formula, system, method, remark, r(Ti···I) of the scissile bond in the transition structure [angstrom], modulus of the imaginary harmonic frequency of the transition structure on a rigid slab [cm^-1], net adsorbate charge at the transition state from Bader analysis [e], ZPVE correction to the forward barrier height [eV]
reaction TiI4* → TiI3* + I* on Al-terminated γ-TiAl(110) precovered with 3.7 CH3CH(CH2)CH3 per nm², 1.37 nm² cell, rev-vdW-DF2, "the surface itself rearranges; the layer rearranges into a higher form than its reference, and a lower one may exist; may include a further rebuilding of the surface; DFT didn't follow the whole path", 3.55, 17, -1.15, -0.01